First-principles data

According to HSE06, KAg3S2 (P-3m1) has a bulk modulus calculated with the HSE06 hybrid functional of 10 GPa, a modulus of rigidity from HSE06 of 4 GPa and an E (HSE06) of 11 GPa.
At the r2SCAN level, Cs4TeS5 (P1) shows a V/N of 36.3 Å³ per atom.
At the Boltzmann equation in r2SCAN level, LiSiBO4 (I-4) shows a coherence fraction κ_C/(κ_P + κ_C) at 300 K from r2SCAN BTE calculations of 1 %, a direction-averaged lattice contribution to the thermal conductivity at 300 K from Boltzmann transport theory at the r2SCAN level of 27.95 W/m·K, a κ_ph anisotropy (most conductive over least conductive direction) at T = 300 K in r2SCAN of 1.1, a lattice thermal conductivity along the least conductive direction at 300 K (r2SCAN) of 26.97 W/m·K and a mean fractional phonon linewidth ⟨Γ/ω⟩ at T = 300 K from r²SCAN of 0.8 %.
At the optB86b-vdW level, CaSn2N2 (P-3m1) shows a ΔH_f of -0.49 eV atom⁻¹.
At the PBEsol with the coupling to phonons level, LiRuGa2 (Fm-3m) shows an electronic heat capacity coefficient γ_el of 6.45 mJ/(mol K²).
At the Boltzmann equation in PET-OMat (on a structure that the potential relaxed and DFT didn't) level, AcCdPO (P4/nmm) (temperature: 300) shows a mean free path above which phonons carry half of the heat at 300 K (Boltzmann transport, machine-learned potential) of 21.8 nm.
At the r2SCAN+rVV10 level, Be(N3)Cl (P2/c) shows a minimum optical vibrational frequency of 53 1/cm, a highest phonon frequency at Γ with the non-analytical term correction of 2447 1/cm, a total bandwidth of hyperbolic dispersion of 422 1/cm and a lowest polar phonon frequency of 228 1/cm.
At the DD-r2SCANH with spin-orbit coupling level, β-CsBiS2 (P21/c) shows a DD-r²SCANH direct–fundamental gap difference E_g,dir − E_g of 0.19 eV.